r2SCAN+rVV10 gives ScMo2Zn5C2 [R-3m] a charge-current spin polarization P_j (majority spin positive) of 0.0 %, an rms Fermi velocity of 6.12 10⁵ m/s, a minimum plasma frequency over all directions of 3.35 eV, a product of bulk resistivity and electron mean free path of 12.5 10⁻¹⁶ Ω m², a ρ × λ (best axis) of 10.3 10⁻¹⁶ Ω m² and a resistivity × electron MFP, worst axis of 21.6 10⁻¹⁶ Ω m². r2SCAN meta-GGA gives LiNiRuGe [Pnma, No. 62] a charge-current spin polarization P_j (majority spin positive) of 0.0 %, a minimum plasma frequency over all directions of 4.27 eV, an intraband plasma frequency maximised over crystal directions of 4.76 eV, a product of bulk resistivity and electron mean free path of 13.1 10⁻¹⁶ Ω m², a ρ × λ (best axis) of 12.1 10⁻¹⁶ Ω m² and a resistivity × electron MFP, worst axis of 13.7 10⁻¹⁶ Ω m². r2SCAN meta-GGA gives CaYSe4 [P4mm, No. 99] a charge-current spin polarization P_j (majority spin positive) of 0.0 %, a minimum plasma frequency over all directions of 1.41 eV, an intraband plasma frequency maximised over crystal directions of 5.82 eV, a product of bulk resistivity and electron mean free path of 20.0 10⁻¹⁶ Ω m², a ρ × λ (best axis) of 14.7 10⁻¹⁶ Ω m² and a resistivity × electron MFP, worst axis of 75.6 10⁻¹⁶ Ω m². r2SCAN meta-GGA predicts that LiRhPdGe [Pnma, No. 62] has a charge-current spin polarization P_j (majority spin positive) of 0.0 %, a minimum plasma frequency over all directions of 4.60 eV, an intraband plasma frequency maximised over crystal directions of 5.80 eV, a product of bulk resistivity and electron mean free path of 13.9 10⁻¹⁶ Ω m², a ρ × λ (best axis) of 9.3 10⁻¹⁶ Ω m² and a resistivity × electron MFP, worst axis of 18.5 10⁻¹⁶ Ω m². r2SCAN+rVV10 predicts that Sr4Ga3GeN2 [Pm, No. 6] has a charge-current spin polarization P_j (majority spin positive) of 0.0 %, an rms Fermi velocity of 3.43 10⁵ m/s, a minimum plasma frequency over all directions of 0.45 eV, a product of bulk resistivity and electron mean free path of 36.2 10⁻¹⁶ Ω m², a ρ × λ (best axis) of 14.1 10⁻¹⁶ Ω m² and a resistivity × electron MFP, worst axis of 414.8 10⁻¹⁶ Ω m². r2SCAN meta-GGA gives VRuP [Pnma, No. 62] a charge-current spin polarization P_j (majority spin positive) of 0.0 %, a minimum plasma frequency over all directions of 1.21 eV, an intraband plasma frequency maximised over crystal directions of 1.37 eV, a product of bulk resistivity and electron mean free path of 56.9 10⁻¹⁶ Ω m², a ρ × λ (best axis) of 51.4 10⁻¹⁶ Ω m² and a resistivity × electron MFP, worst axis of 65.7 10⁻¹⁶ Ω m². r2SCAN meta-GGA predicts that Th3Cd2C [Cmmm, No. 65] has a charge-current spin polarization P_j (majority spin positive) of 0.0 %, a minimum plasma frequency over all directions of 2.93 eV, an intraband plasma frequency maximised over crystal directions of 4.25 eV, a product of bulk resistivity and electron mean free path of 18.8 10⁻¹⁶ Ω m², a ρ × λ (best axis) of 13.8 10⁻¹⁶ Ω m² and a resistivity × electron MFP, worst axis of 25.9 10⁻¹⁶ Ω m². r2SCAN+rVV10 gives Cs2PdSn6 [P-62m, No. 189] a charge-current spin polarization P_j (majority spin positive) of 0.0 %, an rms Fermi velocity of 3.92 10⁵ m/s, a minimum plasma frequency over all directions of 1.00 eV, a product of bulk resistivity and electron mean free path of 30.2 10⁻¹⁶ Ω m², a ρ × λ (best axis) of 12.8 10⁻¹⁶ Ω m² and a resistivity × electron MFP, worst axis of 94.9 10⁻¹⁶ Ω m². r2SCAN meta-GGA predicts that Rh2NbSn [I4/mmm, No. 139] has a charge-current spin polarization P_j (majority spin positive) of 25 %. r2SCAN+rVV10 predicts that KPdH4 [Cmmm, No. 65] has a charge-current spin polarization P_j (majority spin positive) of 0.0 %, a Fermi speed of 5.70 10⁵ m/s, a minimum plasma frequency over all directions of 1.23 eV, a product of bulk resistivity and electron mean free path of 71.8 10⁻¹⁶ Ω m², a ρ × λ (best axis) of 42.2 10⁻¹⁶ Ω m² and a resistivity × electron MFP, worst axis of 139.8 10⁻¹⁶ Ω m². r2SCAN meta-GGA predicts that Lu3Ir [Pnma, No. 62] has a charge-current spin polarization P_j (majority spin positive) of 0.0 %, a minimum plasma frequency over all directions of 2.07 eV, an intraband plasma frequency maximised over crystal directions of 2.28 eV, a product of bulk resistivity and electron mean free path of 29.1 10⁻¹⁶ Ω m², a ρ × λ (best axis) of 26.9 10⁻¹⁶ Ω m² and a resistivity × electron MFP, worst axis of 31.4 10⁻¹⁶ Ω m². r2SCAN meta-GGA gives Y3Tc2Si3 [Cmcm] a charge-current spin polarization P_j (majority spin positive) of 0.0 %, a minimum plasma frequency over all directions of 1.51 eV, an intraband plasma frequency maximised over crystal directions of 3.54 eV, a product of bulk resistivity and electron mean free path of 20.7 10⁻¹⁶ Ω m², a ρ × λ (best axis) of 12.0 10⁻¹⁶ Ω m² and a resistivity × electron MFP, worst axis of 58.9 10⁻¹⁶ Ω m². r2SCAN meta-GGA gives Ag3O [P-31m, No. 162] a charge-current spin polarization P_j (majority spin positive) of 0.0 %. r2SCAN meta-GGA gives AuThN [P4/nmm, No. 129] a charge-current spin polarization P_j (majority spin positive) of 0.0 %. r2SCAN+rVV10 gives YRh3Si2 [P6/mmm, No. 191] a charge-current spin polarization P_j (majority spin positive) of 0.0 %, an rms Fermi velocity of 7.70 10⁵ m/s, a minimum plasma frequency over all directions of 2.88 eV, a product of bulk resistivity and electron mean free path of 17.2 10⁻¹⁶ Ω m², a ρ × λ (best axis) of 8.2 10⁻¹⁶ Ω m² and a resistivity × electron MFP, worst axis of 38.8 10⁻¹⁶ Ω m². r2SCAN meta-GGA gives SrHf3S6 [C2/m] a charge-current spin polarization P_j (majority spin positive) of 0.0 %. r2SCAN meta-GGA predicts that BaCu2Sb2 [I4/mmm, No. 139] has a charge-current spin polarization P_j (majority spin positive) of 0.0 %, a minimum plasma frequency over all directions of 1.62 eV, an intraband plasma frequency maximised over crystal directions of 4.39 eV, a product of bulk resistivity and electron mean free path of 29.3 10⁻¹⁶ Ω m², a ρ × λ (best axis) of 21.6 10⁻¹⁶ Ω m² and a resistivity × electron MFP, worst axis of 105.8 10⁻¹⁶ Ω m². r2SCAN+rVV10 gives CoPtCu2Au7O2 [P3m1, No. 156] a charge-current spin polarization P_j (majority spin positive) of 0.0 %, an rms Fermi velocity of 8.68 10⁵ m/s, a minimum plasma frequency over all directions of 1.22 eV, a product of bulk resistivity and electron mean free path of 13.3 10⁻¹⁶ Ω m², a ρ × λ (best axis) of 9.1 10⁻¹⁶ Ω m² and a resistivity × electron MFP, worst axis of 175.0 10⁻¹⁶ Ω m². r2SCAN+rVV10 predicts that Y6C2I7 [C2/m, No. 12] has a charge-current spin polarization P_j (majority spin positive) of -55 %, an rms Fermi velocity of 2.78 10⁵ m/s, a minimum plasma frequency over all directions of 0.41 eV, a product of bulk resistivity and electron mean free path of 79.8 10⁻¹⁶ Ω m², a ρ × λ (best axis) of 29.7 10⁻¹⁶ Ω m² and a resistivity × electron MFP, worst axis of 648.6 10⁻¹⁶ Ω m². r2SCAN meta-GGA gives Tc4RuB2 [C2/c, No. 15] a charge-current spin polarization P_j (majority spin positive) of 0.0 %, a minimum plasma frequency over all directions of 2.58 eV, an intraband plasma frequency maximised over crystal directions of 3.50 eV, a product of bulk resistivity and electron mean free path of 13.4 10⁻¹⁶ Ω m², a ρ × λ (best axis) of 10.4 10⁻¹⁶ Ω m² and a resistivity × electron MFP, worst axis of 18.5 10⁻¹⁶ Ω m². DFT (PBEsol) gives PrRh3B2 [P6/mmm, No. 191] a charge-current spin polarization P_j (majority spin positive) of 0.0 % and a ratio of the largest to the intermediate principal plasma frequency of 2.2. r2SCAN meta-GGA gives ScIr2B2 [P31, No. 144] a charge-current spin polarization P_j (majority spin positive) of 0.0 %, a minimum plasma frequency over all directions of 1.73 eV, an intraband plasma frequency maximised over crystal directions of 2.10 eV, a product of bulk resistivity and electron mean free path of 27.6 10⁻¹⁶ Ω m², a ρ × λ (best axis) of 22.5 10⁻¹⁶ Ω m² and a resistivity × electron MFP, worst axis of 31.2 10⁻¹⁶ Ω m². r2SCAN meta-GGA gives RbGa7 [R-3m] a charge-current spin polarization P_j (majority spin positive) of 0.0 %, a minimum plasma frequency over all directions of 0.83 eV, an intraband plasma frequency maximised over crystal directions of 3.01 eV, a product of bulk resistivity and electron mean free path of 50.2 10⁻¹⁶ Ω m², a ρ × λ (best axis) of 35.9 10⁻¹⁶ Ω m² and a resistivity × electron MFP, worst axis of 247.2 10⁻¹⁶ Ω m². DFT (PBEsol) gives AuTh2N2 [I4/mmm] a charge-current spin polarization P_j (majority spin positive) of 0.0 %. r2SCAN+rVV10 predicts that Sr5Sn3 [I4/mcm, No. 140] has a charge-current spin polarization P_j (majority spin positive) of 0.0 %, an rms Fermi velocity of 1.85 10⁵ m/s, a minimum plasma frequency over all directions of 0.54 eV, a product of bulk resistivity and electron mean free path of 245.3 10⁻¹⁶ Ω m², a ρ × λ (best axis) of 202.0 10⁻¹⁶ Ω m² and a resistivity × electron MFP, worst axis of 430.1 10⁻¹⁶ Ω m². r2SCAN meta-GGA gives Ta3NbC2S4 [P3m1, No. 156] a charge-current spin polarization P_j (majority spin positive) of 0.0 %, a minimum plasma frequency over all directions of 0.97 eV, an intraband plasma frequency maximised over crystal directions of 4.85 eV, a product of bulk resistivity and electron mean free path of 20.2 10⁻¹⁶ Ω m², a ρ × λ (best axis) of 13.8 10⁻¹⁶ Ω m² and a resistivity × electron MFP, worst axis of 264.3 10⁻¹⁶ Ω m². r2SCAN+rVV10 predicts that Lu4ReTe2 [R-3m, No. 166] has a charge-current spin polarization P_j (majority spin positive) of 15 %, an rms Fermi velocity of 4.07 10⁵ m/s, a minimum plasma frequency over all directions of 2.51 eV, a product of bulk resistivity and electron mean free path of 31.9 10⁻¹⁶ Ω m², a ρ × λ (best axis) of 30.4 10⁻¹⁶ Ω m² and a resistivity × electron MFP, worst axis of 35.5 10⁻¹⁶ Ω m². r2SCAN meta-GGA gives Lu3Sc3Ru2 [C2, No. 5] a charge-current spin polarization P_j (majority spin positive) of -16 %, a minimum plasma frequency over all directions of 1.43 eV, an intraband plasma frequency maximised over crystal directions of 1.99 eV, a product of bulk resistivity and electron mean free path of 35.5 10⁻¹⁶ Ω m², a ρ × λ (best axis) of 26.1 10⁻¹⁶ Ω m² and a resistivity × electron MFP, worst axis of 44.6 10⁻¹⁶ Ω m². r2SCAN+rVV10 predicts that Lu2IrSi3 [P6/mmm, No. 191] has a charge-current spin polarization P_j (majority spin positive) of 0.0 %, an rms Fermi velocity of 5.62 10⁵ m/s, a minimum plasma frequency over all directions of 3.15 eV, a product of bulk resistivity and electron mean free path of 20.7 10⁻¹⁶ Ω m², a ρ × λ (best axis) of 12.7 10⁻¹⁶ Ω m² and a resistivity × electron MFP, worst axis of 29.9 10⁻¹⁶ Ω m². r2SCAN meta-GGA predicts that Nb3Te2 [I4/mmm] has a charge-current spin polarization P_j (majority spin positive) of 0.0 % and a difference between the maximum and minimum plasma frequencies of 3.39 eV. r2SCAN meta-GGA gives Nb4NiSn2Si [I4/mcm, No. 140] a charge-current spin polarization P_j (majority spin positive) of 7 %, a minimum plasma frequency over all directions of 1.63 eV, an intraband plasma frequency maximised over crystal directions of 2.26 eV, a product of bulk resistivity and electron mean free path of 37.6 10⁻¹⁶ Ω m², a ρ × λ (best axis) of 27.2 10⁻¹⁶ Ω m² and a resistivity × electron MFP, worst axis of 46.4 10⁻¹⁶ Ω m². r2SCAN meta-GGA gives Ba3Sr2Ge3 [Ima2, No. 46] a charge-current spin polarization P_j (majority spin positive) of 0.0 %, a minimum plasma frequency over all directions of 0.76 eV, an intraband plasma frequency maximised over crystal directions of 1.81 eV, a product of bulk resistivity and electron mean free path of 67.8 10⁻¹⁶ Ω m², a ρ × λ (best axis) of 49.6 10⁻¹⁶ Ω m² and a resistivity × electron MFP, worst axis of 213.0 10⁻¹⁶ Ω m².